Computed values

## Sc6Zr2O(100) surface (space group C2/m), slab thickness = 11.6 Å
r2SCAN results
surface formation energy: 1.41 J m⁻²

## Ca5MgTe4S2 (space group C2/m)
r2SCAN results
density ρ: 3.867 g/cm³
average nearest-neighbor distance ⟨dNN⟩: 2.914 Å
cell parameter a: 7.541 Å
lattice parameter b: 12.94 Å
cell parameter along the c axis: 7.546 Å
lattice angle β of the conventional cell: 111.3 degrees

## Cr9Li2Si16 (space group P1), far pair
r²SCAN+rVV10 results
theoretical electronic gap between occupied and empty levels: 0.000 eV

## Pd2Au7 (space group P-31m), nickel atom occupying a gold lattice site (next to 6 Au and 6 Pd), site fraction 1/21
HISS results
electronic density of states near the Fermi level (within about 0.4 eV): 0.291 states/eV per atom

## RhCoZnGa (space group F-43m), neutral Ga-on-Rh antisite, 32-atom cell, from the pure elements
r²SCAN+rVV10 results
remark: doubtful
formation energy E_f: 1.61 eV

## Rb4RhO5 (space group I4), fluorine atom occupying an oxygen lattice site (site 1 of 2), site fraction 1/15
DD-r²SCANH results
theoretical electronic gap between occupied and empty levels: 1.224 eV
net spin magnetic moment per cell: 8 μB
maximum local spin moment: 1.389 μB

## trigonal BiF3(0001) surface, slab thickness = 10.7 Å
PBEsol results
ionization energy: 8.24 eV

## Na3GaF6 (space group R-3), lead atom occupying a gallium lattice site, site fraction 1/4
r²SCAN+rVV10 results
net spin magnetic moment per cell: 1 μB
maximum local spin moment: 0.238 μB

## MgSc2Pd4Sn(11-20) surface (space group R-3m), slab thickness = 11.4 Å
WC results
theoretical electronic band gap: 0.00 eV

## GaS (space group R-3m), iridium atom occupying a gallium lattice site, site fraction 1/14
LDA results
net spin magnetic moment per cell: 2 μB
maximum local spin moment: 0.863 μB

## InTaO4 (space group C2/m), tungsten atom occupying a tantalum lattice site, site fraction 1/6
HSE06 results
cell parameter a: 13.19 Å
lattice parameter b: 3.890 Å
cell parameter along the c axis: 6.941 Å
⟨dNN⟩ (dopant site, 6-fold coordination): 1.989 Å
ΔV_atom/V_atom: -0.199 %

## Cs2BaCd2Se4 (space group C2/m)
HSE06 results
theoretical electronic band gap: 2.38 eV

## LaTiAlGe2 (space group I-4m2), (100) surface, 4.1 Å film
LDA results
remark: doubtful: it includes the strain energy of another functional's geometry
surface formation energy: 1.50 J m⁻²

## Hf2Zn3In (space group Fmmm), neutral zinc monovacancy (next to 6 Hf, 1 In and 4 Zn), 36-atom supercell, referenced to the pure elements
N12 results
remark: doubtful: it includes the strain energy of another functional's geometry
formation energy E_f: 2.06 eV

## RhPt2Ni2Al5, (110) slab, thickness: approx. 8 Å, indexing: ordered cell, substitution: Ag for outermost Pt
HSE06 results
theoretical electronic band gap: 0.00 eV

## KZnSb(11-20) surface (space group P-6m2), slab thickness = 6.7 Å
PBEsol results
surface formation energy: 0.48 J m⁻²

## Sr7CaNi2S12 (space group R32)
HSE06 results
harmonic average of the effective mass of holes over crystal directions: 0.660 m_0
mixing energy relative to Ca4NiS6 and Sr4NiS6 in the R-3c structure: -10.03 meV atom⁻¹

## CuGa4AlO8 (space group F-43m), neutral H interstitial, 28-atom cell, from the pure elements
r²SCAN+rVV10 results
remark: doubtful: a missing or small moment may come from starting with too little spin, or none
formation energy E_f: 1.54 eV

## MgRu2Ge2(100) surface (space group I4/mmm), slab thickness = 8.4 Å
HSE06 results
theoretical electronic band gap: 0.00 eV

## MnHfF6 (space group Fm-3m), neutral fluorine monovacancy, 32-atom supercell, referenced to the pure elements
HSE06 results
remark: doubtful: it includes the strain energy of another functional's geometry
formation energy E_f: 6.52 eV

## Ir5RhAl6(010) surface (space group Cmmm), slab thickness = 12.7 Å
PBEsol+DMFT results
maximum PM-phase persistent d-shell moment: 0.062 μB
largest instantaneous d-shell magnetic moment: 1.115 μB
mass enhancement factor: 1.015

## V5GaGe2 (space group C2/c), neutral V vacancy (6-fold site), 32-atom cell, from the pure elements
SG4 results
remark: doubtful: it includes the strain energy of another functional's geometry
formation energy E_f: 2.64 eV

## NbW4Mo (space group Cmm2), (010) surface, 13.4 Å film
HISS results
work function: 4.89 eV

## RbTlI2(11-20) surface (space group R3m), slab thickness = 12.3 Å
r²SCAN+SOC results
remark: doubtful: it includes the strain energy of another functional's geometry
surface formation energy: 0.15 J m⁻²